First-principles data

crystal & case & functional & remark & result \\
\hline
reaction cyclo[C(CH2CH3)CH2CH2CHCH]* → EtCpH* + H* on Ru(10-11) & EtCpH: 1-ethylcyclopentadiene & harmonic transition-state theory on optB88-vdW//rev-vdW-DF2 & the same calculation in rev-vdW-DF2 missed its lab check on barriers & 200 °C forward rate constant, log10(k/s⁻¹) 12.4; 300 °C forward rate constant, log10(k/s⁻¹) 12.6; 400 °C forward rate constant, log10(k/s⁻¹) 12.7; common logarithm of the rate constant of the back reaction in s⁻¹ per site, at 300 °C and unit coverages 7.4 \\
elementary step BH₂Cl* + * → BH₂* + Cl* on Rh(111) & - & harmonic transition-state theory on rev-vdW-DF2 & this method missed its lab check on barriers & 200 °C forward rate constant, log10(k/s⁻¹) 8.1; 300 °C forward rate constant, log10(k/s⁻¹) 8.9; 400 °C forward rate constant, log10(k/s⁻¹) 9.4; common logarithm of the rate constant of the back reaction in s⁻¹ per site, at 300 °C and unit coverages 5.6; log10 γ at 300 °C, γ = reaction probability per gas-surface collision 0.0 \\